First-principles data

[r2SCAN+rVV10] SrThN2 in I41/amd: mean atomic volume = 18.0 Å^3/atom
[r2SCAN+rVV10] Ra₂YSbO₆ in Fm-3m: mean atomic volume = 15.3 Å^3/atom
[r2SCAN+D4] BiAl₂Te₂ in P-3m1: mean atomic volume = 33.5 Å^3/atom
[PBEsol] YBC in Cmcm: mean atomic volume = 12.6 Å^3/atom